the gas-phase reaction SeMe(NH2) → SeMe + NH2 was studied in a collision-limit estimate on ωB97M(2)//PBE0-D3(BJ) (remark: not checked against measurements), where its log10 of an upper bound on the high-pressure rate constant in s⁻¹ at 200 °C equals -9.4, its log10 of an upper bound on the high-pressure rate constant in s⁻¹ at 300 °C equals -4.7 and its log10 of an upper bound on the high-pressure rate constant in s⁻¹ at 400 °C equals -1.4.
Within a mean-field microkinetic model on r2SCAN+rVV10//rev-vdW-DF2 (worse than guessing on published processes), thermal ALD of Ru on Ru(0001) from Ru(cod)(CO)3, then H2O (doses: 10 Pa for 2 s then 100 Pa for 10 s, with 5 s purges, cod: 1,5-cyclooctadiene) (remark: this model missed its lab check; the model has no sink for the precursor's carbon, so any that stays limits growth; self-limited growth) is found to have a net Ru loading per cycle at T = 400 °C of 2.2 atoms/nm².
Within r2SCAN ΔSCF on HSE06 geometries, an O atom (bonded to 2 Si at 1.63 to 1.71 Å and 2 La at 2.85 to 3.13 Å; 1.2 Å into the amorphous SiO2 from the interface) in a stack of all-amorphous La2O3-on-SiO2 stack (remark: atoms' shifts narrowly missed their lab check; one small model of the interface; includes this model's interface dipole) is found to have an E_B − ⟨E_B⟩ for O 1s (average taken inside the amorphous La2O3) of 3.55 eV.
Within rev-vdW-DF2//r2SCAN+rVV10, the reaction Cl* + H* → HCl(g) (recombinative desorption) at the two atoms of one dimer (Ge-Cl and Sn-H) on otherwise hydrogen-covered germanium (001)-(2×1) surface (periodic surface cell, 2.56 nm²) (remark: not checked against measurements) is found to have a reaction energy ΔE_r to the isolated products of 1.34 eV, a reaction energy with products still adsorbed of 1.10 eV and a product desorption energy of 0.24 eV.
Chlorine substituting for antimony (Cl_Sb) in zinc-blende gallium antimonide (F-43m, No. 216) was studied in HSE06, where its closest chlorine–gallium distance, charge state -2 equals 2.44 Å and its displacement of Cl from the lattice site in charge state -2 equals 1.54 Å.
CH3CH2CH2(ads) → CH3CHCH2(ads) + H(ads) on CoSi(100) with mixed Co/Si termination was studied in rev-vdW-DF2 (remark: this method missed its lab check), where its E_a from the adsorbed reactant equals 0.69 eV.
atomic N adsorbed on Mo(111) was studied in rev-vdW-DF2, where its total net Bader charge summed over the adsorbate atoms equals -1.29 e, its Δφ on adsorption at 1.2 nm² per adsorbate equals 0.00 eV and its highest harmonic vibrational frequency of the adsorbate equals 499 cm-1.
An In atom (bonded to 6 O; 3.65 Å from the defect) at an O vacancy (charge 0; the missing O was bonded to 2 In, 1 Ga and 1 Zn; nearest metals In at 1.4 Å, Ga at 1.7 Å, Zn at 2.5 Å, In at 2.5 Å and In at 3.7 Å) in amorphous In-Ga-Zn oxide (In:Ga:Zn = 3:1:1) was studied in r²SCAN (remark: such values missed their lab check, which had only other elements; a learned potential made the glass), where its QCC C_Q for In-115 equals 103 MHz and its quadrupole asymmetry parameter η equals 0.64.
the reaction Mo((CH3)3CN)2(NH2)* → Mo((CH3)3CNH)((CH3)3CN)(NH)* on Mo/N-terminated β-Mo2N(001) was studied in rev-vdW-DF2 (remark: this method missed its lab check; the program warned about an electronic state), where its E_a from the adsorbed reactant equals 1.37 eV.
Within r2SCAN on r2SCAN+rVV10 geometries, a Cl atom (in Cl3Ti; bonded to Ti) of reacted TiCl4 (split into Cl3Ti (on Co and Si) and Cl (on Co and Si)) on adsorbate-free (111) surface of CoSi2 with Si/Co/Si as its top three atomic layers (adsorption density 0.91 nm⁻²) (remark: other products may be lower) is found to have a ground-state Bader charge of Cl of -0.55 e, a QTAIM charge of Cl in the presence of the core hole, including the hole's charge of 0.02 e and an increase in the adsorbate's Bader electron population with the core hole (an overestimate of the charge transfer) of 0.70.
Within HSE06 ΔSCF on r2SCAN geometries, fluorine substituting for oxygen (F_O) in alpha-quartz germanium dioxide (charge -1, atom: Ge with 3 O at 1.79 to 1.86 Å, 1 F at 1.88 Å and 1 Ge at 2.48 Å, 1.3 Å from the defect) (remark: such values missed their lab check) is found to have a Ge 2p binding energy shift with respect to the pristine bulk of -1.33 eV.
Within B2GP-PLYP-D3(BJ)//ωB97X-D3(BJ), the gas-phase dissociative ionization e⁻ + WO2(OEt)2 → WO2(OEt) + OEt⁺ (rearranged) + 2 e⁻ (remark: not checked against measurements) is found to have a thermochemical threshold at 0 K of 11.05 eV.
Within transition-state theory on optB88-vdW//r2SCAN+rVV10, the reaction HfCl4 → HfCl3* + Cl* at a full inhibitor layer of ethanol (bound by EtOH → C2H5O* + ½ H2; 5.4 per nm²) on clean (0001) facet of Co (at a gas pressure of 10 Pa, in a 1.47 nm² simulation cell) (remark: not checked against measurements; from a constrained structure, not a true saddle; the inhibitors move aside, over an unknown barrier; the product can fall back, so it assumes a further step that takes 1 s; the top may be a constrained point on the way into the layer; with estimated vibrations) is found to have a log10(r_net / s⁻¹) per site at 150 °C, competing reactions neglected of -6.4, a log10(r_net / s⁻¹) per site at 250 °C, competing reactions neglected of -7.6 and a log10(r_net / s⁻¹) per site at 350 °C, competing reactions neglected of -8.3.
substitutional F on the O site in amorphous Ga-Zn-O (Ga:Zn = 2:1) (charge -1, as a fluoride ion, with two electrons trapped near it, with F bonded to Ga at 1.95 Å, Ga at 2.16 Å, Ga at 2.23 Å) was studied in r²SCAN (remark: a learned potential made the glass), where its highest harmonic vibrational frequency of the defect atoms (host fixed) equals 406 cm-1 and its q_Bader of that F equals -0.81 e.
Within ωB97M-V//PBE0-D3(BJ) in PySCF, the gas-phase reaction SiCl2(OH2) → SiCl2 + H2O (remark: not checked against measurements) is found to have a DH_298 (bond dissociation enthalpy) of 48.5 kJ mol⁻¹.
Zr5Pd9P7 (Amm2, No. 38) (after r2SCAN structural relaxation, unit cell with a < c < b) was studied in r2SCAN+SOC, where its average Fermi velocity equals 2.28 ×10⁵ m/s.
face-centered cubic potassium (r2SCAN lattice parameters and atomic positions) was studied in HSE06, where its ρ₀λ product (constant mean free path approximation) equals 23.0 ×10⁻¹⁶ Ω m².
Within r2SCAN on r2SCAN+rVV10 geometries, Al substituting for Hf paired with an O vacancy at the 180° domain wall on (010) in polar orthorhombic (Pca2₁) Hf0.5Zr0.5O2 (for a complex in the +1 charge state at (0, 0, 0) and (0.25, -0.25, -0.25) of the nonpolar parent cell, one per 53 Å² of wall, 3-fold oxygen site, cation layers alternating along c, tetragonal distortion inverted, polar layers in registry, Pbca-like wall advancing as O moves through the cation plane) (remark: not checked against measurements) is found to have an activation energy for motion of an equal area of pristine domain wall of 0.774 eV.
The initial uptake of MoO2Cl2 after the inhibitor acetylacetone (enol) (100 Pa; a layer with a one-molecule gap in each cell wherever it stays) on clean Mo(110) vs. a-Si3N4 bearing 4.3 NH2/nm² and 4.3 NH/nm² (precursor gas at 10 Pa) was studied in transition-state theory on r2SCAN+rVV10 (no better than guessing on published processes) (remark: this method missed its lab check on sticking probabilities; first steps on ideal surfaces, not a film's selectivity; one patch of a glass that a learned potential made; the slab has a lower form; this approach missed its lab check on selectivity; uptake on Mo(110) may be too high), where its log10 of the uptake rate ratio of Mo(110) to Si3N4 at 550 °C equals 6.1.
Within optB88-vdW//rev-vdW-DF2, CH2NH* → CH2N* + H* on the Si-terminated NbSi2(10-12) surface (remark: the same calculation in rev-vdW-DF2 missed its lab check; the surface itself rearranges) is found to have an E_a from the adsorbed reactant of 0.85 eV and an apparent activation barrier, referenced to the gas-phase reactant of -1.02 eV.
Within r²SCAN, gadolinium-doped wurtzite Ga0.75Sc0.25N (2.08% of cation sites) (fully relaxed, one Ga35Sc12GdN48 SQS, lowest unconstrained polarization switching pathway found for 48 f.u.) (remark: not checked against measurements) is found to have an energy barrier for polarization reversal of 89.4 meV per formula unit.
Within LAK on r2SCAN geometries, interstitial H (charge 0; as H on metal; nearest metals Zn at 1.8 Å, Zn at 2.7 Å, Ga at 3.0 Å, Ga at 3.3 Å and Ga at 3.3 Å) in amorphous InGaZnO4 (remark: not checked against measurements; a learned potential made the glass; this form is never the stable one in HSE06) is found to have an overall ESR hyperfine broadening from In, Ga and H nuclei (standard deviation σ) of 19.8 mT, a second-moment width √M_2 of the full In, Ga and H ESR hyperfine envelope omitting the nucleus with the largest share of M_2 of 1.8 mT and a normalized participation ratio of the spin density (~170-atom cell) of 0.026.
Within HSE06-D3(BJ)//r2SCAN+rVV10, the reaction HfH4* → Hf vacancy + HfH4(g) at a top Hf atom (originally bonded to 5 F and 1 O) on F-covered amorphous HfO2 (6.7 F atoms/nm²) (1.19 nm^2 surface supercell) (remark: not checked against measurements; one patch of a glass that a learned potential made; the surface is metastable, as it has a lower form) is found to have a ΔE_des of the etch product of 5.30 eV.
Within r2SCAN + a Boltzmann size-effect model, LuNi2Ge2 (I4/mmm, No. 139) (single-crystalline, (001) top surface, I ∥ [100], specularity parameter p = 0 at all surfaces) (remark: not checked against measurements; its bulk resistivity comes from a calculation that missed its lab check) is found to have a resistivity at 295 K for a film thickness of 5 nm of 44.9 μΩ·cm, a resistivity at 295 K for a film thickness of 10 nm of 38.1 μΩ·cm and a resistivity at 295 K for a film thickness of 20 nm of 34.2 μΩ·cm.